Simulation summary

r²SCAN+SOC gives the (010) surface of Se5 Te1 Y5 [C2/m] (d_slab = 8.6 Å) a work function of 2.9 eV.